DFT results

Pd4Ag3 (I4/mmm) by PET-OMat-S (machine-learned potential) → formation enthalpy -0.05 eV atom⁻¹
Nb4AgSnC2 (P-6m2) by TM (remark: doubtful: it includes the strain energy of another functional's geometry) → formation enthalpy -0.44 eV atom⁻¹
Ti₄Pd₂SiGe₃ (No. 38) by r2SCAN+SOC → formation enthalpy -0.68 eV atom⁻¹
Sc2GaAlN4 (C2/m) by DFT (r2SCAN) → formation enthalpy -1.44 eV atom⁻¹
LaIrGe (No. 194) by hybrid DFT (HSE06) (remark: doubtful: it includes the strain energy of another functional's geometry) → formation enthalpy -0.91 eV atom⁻¹
Li₄BaBi₂ (No. 166) by DFT (r2SCAN) → formation enthalpy -0.82 eV atom⁻¹
Ra₄Mg₄Sb₃PH₄ (No. 156) by hybrid DFT (HSE06) → formation enthalpy -0.79 eV atom⁻¹
CaSn₄O₉ (No. 5) by DFT (PBEsol) → formation enthalpy -1.82 eV atom⁻¹
Sc₆CoNiIn₄ (No. 139) by DFT (PBEsol) → formation enthalpy -0.48 eV atom⁻¹
SrPbCuO2F2 (Cmcm) by DFT (LDA) (remark: doubtful: it includes the strain energy of another functional's geometry) → formation enthalpy -2.27 eV atom⁻¹
RuCo2NiPtAl5 (Amm2) by DFT (PBEsol) → formation enthalpy -0.69 eV atom⁻¹
Zr₁₀MoW (No. 2) by DFT (r2SCAN) → formation enthalpy 0.05 eV atom⁻¹
SrRhZn (No. 129) by DFT (r2SCAN) → formation enthalpy -0.41 eV atom⁻¹
Ta₃Ti₂Tl₃ (No. 38) by DFT (PBEsol) → formation enthalpy 0.27 eV atom⁻¹
InLaSe₃ (No. 11) by DFT (PBEsol) → formation enthalpy -1.19 eV atom⁻¹
K₂TeS₃ (No. 14) by DFT (r2SCAN) → formation enthalpy -0.90 eV atom⁻¹